dissociation of adsorbed HI into adsorbed H and I on W(110)
functional: rev-vdW-DF2
remark: the saddle is mainly another motion than the bond's breaking
TS I···H distance (bond cleavage): 1.75 angstrom
ν‡ (magnitude of the imaginary frequency, fixed slab): 148 1/cm
net charge on the adsorbate at the saddle point (Bader partitioning): -0.07 e
zero-point energy correction to the forward activation energy: -0.03 eV